First-principles data

At the r²SCAN, for one domain at 0 K level, rhombohedral mercury titanate [R3c] shows a magnitude of d_33 along [001] of 14.6 pC/N.
According to PBEsol, for one domain at 0 K, CuLaS2 [P3m1] has a magnitude of d_33 along [001] of 0.5 pC/N.
At the PBEsol, for one domain at 0 K level, Br4HgLi2 [P-42m] shows a magnitude of d_33 along [001] of 0.0 pC/N.
At the r²SCAN, for one domain at 0 K level, Sn3(PO4)F3 [R3] shows a magnitude of d_33 along [001] of 16.8 pC/N.
According to PBEsol, for one domain at 0 K, AlLu3S6 [R3] has a magnitude of d_33 along [001] of 2.9 pC/N.
At the a symmetry test for piezoelectricity level, O13Rb2W4 [Pbcm] shows a magnitude of d_33 along [001] of 0.0 pC/N, a maximum thickness-extensional electromechanical coupling k_t² of 0.0 %, a highest longitudinal piezoelectric charge constant of 0.0 pC/N, an e_33,max of 0.00 C m⁻², a maximum e31,f of 0.00 C m⁻² and a highest longitudinal piezoelectric g constant of 0 mV m/N.
At the r²SCAN, for one domain at 0 K level, Cs3F8Nb [I-42m] shows a magnitude of d_33 along [001] of 0.0 pC/N.
According to r²SCAN+rVV10, for one domain at 0 K, KP2SbSe6 [P21] has a magnitude of d_33 along [001] of 0.0 pC/N.
According to PBEsol, for one domain at 0 K, Ba2LaO6V [Cmc21] has a magnitude of d_33 along [001] of 4.0 pC/N.
At the r²SCAN, for one domain at 0 K level, LiLaTa2O7 [I-4m2] shows a magnitude of d_33 along [001] of 0.0 pC/N.
At the r²SCAN, for one domain at 0 K level, B2Nb3O12Rb3 [P31m] shows a magnitude of d_33 along [001] of 35.9 pC/N.
According to PBEsol, for one domain at 0 K, AlNaS4Si [I-4] has a magnitude of d_33 along [001] of 0.0 pC/N.
At the r²SCAN, for one domain at 0 K level, sodium metaaluminate (NaAlO2) [I-42d] shows a magnitude of d_33 along [001] of 0.0 pC/N.
According to r²SCAN, for one domain at 0 K, BCl3H4Li4 [P31c] has a magnitude of d_33 along [001] of 16.7 pC/N.
At the r²SCAN+rVV10, for one domain at 0 K level, BaBr3Cu [Cc] shows a magnitude of d_33 along [001] of 5.1 pC/N.
At the r²SCAN, for one domain at 0 K level, Ba2Sr2Ti3GeO12 [Pn-3m] shows a magnitude of d_33 along [001] of 18.6 pC/N.